PBEsol on HSE06 geometries run on Si4O5N2 on (001)-oriented Si, Si vacancy (charge -1; spin moment 1 μB; 1.8 Å into the Si from the interface; nearest its centre are O at 1.5 Å, Si at 2.3 Å and Si at 2.3 Å) in a stack (remark: atoms' shifts narrowly missed their lab check; one small model of the interface) finished: defect-induced O 1s core-level binding-energy shift without final-state effects, for an individual atom 3.5 Å from the defect centre = -0.07 eV, defect-induced ΔEB(Si 2p) (initial state, averaged over 2 atoms 3.5 Å from the defect center) = 0.22 eV, defect-induced O 1s core-level binding-energy shift without final-state effects, for an individual atom 3.6 Å from the defect centre = -0.39 eV, defect-induced Si 2p core-level binding-energy shift without final-state effects, for an individual atom 3.8 Å from the defect centre = -0.33 eV, initial-state Si 2p binding-energy shift caused by the defect (mean over 2 atoms 4.0 Å from the defect's centre, the 3rd highest in value of 3 sorts there) = -0.46 eV, initial-state Si 2p core-electron binding energy shift (ΔCEBE) induced by the defect on one atom lying 4.0 Å from its centre, the 2nd of 3 classes at that radius from highest to lowest value = -0.37 eV
HSE06-D3(BJ)//r2SCAN+rVV10 run on Si(111) with a single hydrogen atom chemisorbed on each first-layer silicon atom, etch step (*Si)3Si• + Br2(g) → (*Si)3SiBr + Br(g) (the dangling bond taking Br from Br2), lateral cell size: 1.15 nm² (remark: its k-points omit Γ, so the gap may be too wide) finished: computed initial thin-slab band gap including surface states = 1.49 eV, highest occupied level of the slab relative to the vacuum level before reaction = -5.30 eV, slab conduction band minimum (CBM) including surface states, relative to vacuum, before reaction = -3.80 eV, computed gap between the highest occupied and lowest unoccupied levels of the thin slab, surface states included, after the step and loss of any gaseous product = 1.85 eV, top of the slab's occupied states relative to vacuum at the end of the step, with any evolved gas removed = -5.50 eV, lowest unoccupied eigenvalue of the reacted slab, referenced to the vacuum level, with no gas-phase products present = -3.65 eV
ωB97X-D3(BJ) run on gaseous AlH3(AsH3)⁺, doublet, cation of: (arsine)trihydridoaluminium finished: zero point energy (ZPE) = 1.172 eV, lowest harmonic frequency = 73 cm⁻¹, maximum harmonic wavenumber ν̃_max = 2396 cm⁻¹
ωB97M-V/SMD//B3LYP-D4 run on the aqueous cleavage of the Si-Si bond of Si(BH3⁻)(SiH3)(OH)-SiH3 (a cluster model of silicon with boron) by water, 3 further explicit waters, in pure water, direct path with no adduct (remark: this method missed its lab check) finished: electronic energy change on forming the reactant complex from the isolated reactants = -31.7 kJ mol⁻¹, electronic energy of the first transition state relative to the separated reactants (Si-O forms and Si-Si breaks) = 64.0 kJ/mol, electronic energy ΔE of the intermediate (scissile bond broken, incoming group attached to the center) with respect to the free reactants = 48.4 kJ mol⁻¹, Eel(TS2, 2 H transfers) − Eel(separated reactants) = 51.7 kJ mol⁻¹, product complex (PC) electronic energy relative to infinitely separated reactants = -111.7 kJ mol⁻¹
optB88-vdW//rev-vdW-DF2 run on the reaction BH2I* → BH2* + I* on Cu(111) (remark: the same calculation in rev-vdW-DF2 missed its lab check; no saddle, as the path falls straight to the products; a reactant or product has no intact minimum) finished: E_max of the proposed path vs. gas-phase reactant = -1.30 eV
rev-vdW-DF2//r2SCAN+rVV10 run on AlN(10-10), with one NH2 on each top Al and one H on each top N, after replacing 4.3 NH2 per nm² by Cl, removal of one surface atom as AlCl3(g), 0.93 nm² cell (remark: not checked against measurements; an upper bound) finished: energy cost of removal at the easiest site found, with any ligands abstracted from the surface = 7.67 eV
rev-vdW-DF2//r2SCAN+rVV10 run on Si0.5Ge0.5(100) (2×1) reconstruction with one F on each atom of the dimers, etch step (*Si)2GeF2 → the surface without it + GeF2(g) (GeF2 leaving; once the site has reacted with 1 F2), starting geometry around one Ge atom: Ge-F bonds of 1.72 and 1.77 Å, Ge-Si bonds of 2.39 and 2.40 Å, in a cell of 1.22 nm² (remark: r2SCAN+rVV10 missed its lab check on barriers; one random arrangement of the alloy) finished: ΔE‡ = 1.74 eV, reverse barrier from an intermediate = 1.59 eV, overall activation barrier including product desorption (maximum energy increase from any state to a subsequent one) = 1.79 eV
DFT (LDA) run on antipolar orthorhombic (Pbca) ZrO2 doped with 6.25 cat.% Si, epitaxially strained to the (001) plane of the polar phase at -1% biaxial strain, in its own lowest-energy orientation, single Zr30Si2O64 SQS (remark: not checked against measurements) finished: short lattice constant of the pseudocubic cell = 4.954 Å, intermediate pseudocubic lattice constant = 5.025 Å, pseudocubic long-axis length = 5.184 Å